Computed values

TiMoS2Te2 (P3m1), Cl incorporated on the S sublattice (next to 3 Mo), sublattice concentration 1/8 by r²SCAN+D3(BJ) -> DOS near E_F (about ±0.4 eV) 0.506 states/eV per atom